Cohesive energy, by material and method

beta-PdH
- calculated, DFT (PBE): 3.05 eV/atom
- calculated, DFT (r2SCAN): 3.28 eV/atom
- calculated, r2SCAN+rVV10: 3.47 eV/atom
- calculated, the RPA on formation and cohesion (on PBE's orbitals): 2.95 eV/atom
- calculated, the RPA on formation and cohesion (on PBEsol's orbitals): 2.94 eV/atom
- measured: 3.29 eV per atom

1T-TiTe2 (P-3m1)
- calculated, DFT (r2SCAN): 3.9 eV/atom
- calculated, r2SCAN+rVV10: 4.14 eV/atom
- calculated, DFT (PBE): 4.07 eV/atom
- measured: 3.84 eV per atom (heats of formation)

GdS (Fm-3m)
- calculated, r2SCAN+rVV10: 6 eV/atom
- calculated, DFT (r2SCAN): 5.76 eV/atom
- calculated, DFT (PBE): 5.47 eV/atom
- measured: 266 kcal/mol, or 5.77 eV per atom (mass spectrometry)

tolbachite (CuCl2) (C2/m)
- calculated, DFT (r2SCAN): 2.92 eV/atom
- calculated, r2SCAN+rVV10: 3.06 eV/atom
- measured: 2.85 eV per atom (heats of formation)
- measured: 192.4 kcal/mol, or 2.781 eV per atom (298 K)

6H-SiC
- calculated, DFT (PBE): 6.41 eV/atom
- calculated, DFT (r2SCAN): 6.44 eV/atom
- calculated, r2SCAN+rVV10: 6.59 eV/atom
- measured: 6.34 eV per atom (6H)
- measured: 1238.6 kJ/mol, or 6.4185 eV per atom (6H, 298 K, enthalpy of atomisation from thermochemical data)

V2O5 (Pmmn)
- calculated, DFT (PBE): 6.06 eV/atom
- measured: 3802 kJ/mol, or 5.629 eV per atom (orthorhombic, atomization energy at 0 K)
- measured: 5.68 eV per atom (atomization enthalpy at 298 K, from measured heats, thermochemical cycle)
- measured: 5.6292 eV per atom (0 K)

Re2O7 (P212121)
- calculated, r2SCAN+rVV10: 5.64 eV/atom
- calculated, DFT (r2SCAN): 5.53 eV/atom
- measured: 5.2299 eV per atom (rhombic, 0 K)

rock-salt NaI
- calculated, AFQMC, on the r2SCAN+rVV10 structure: 2.78 eV/atom
- calculated, DFT (PBE): 2.48 eV/atom
- calculated, DFT (r2SCAN): 2.65 eV/atom
- calculated, RPA, on the r2SCAN+rVV10 structure: 2.64 eV/atom
- calculated, diffusion Monte Carlo, on the r2SCAN+rVV10 structure: 2.76 eV/atom
- measured: 120.2 kcal/mol, or 2.606 eV per atom (experimental atomization energy per formula unit)
- measured: 518 kJ/mol, or 2.68 eV per atom (heats of formation)